Simulation summary

Ni8As2P (space group C2/m) (+1.6% biaxial strain in the (001) plane) was studied in r2SCAN, where its volume equals 11.5 Å³/atom. Within r2SCAN, SrGaAlS4 (space group P4/nbm, no. 125) is found to have a volume of 23.8 Å³/atom. Within r2SCAN, YSc2As3 (space group I4/mmm, no. 139) is found to have a volume of 22.1 Å³/atom. Ta3ReS6Se2 (space group Imm2, no. 44) (-1.5% biaxial strain in the (010) plane) was studied in rVV10, where its volume equals 19.8 Å³/atom.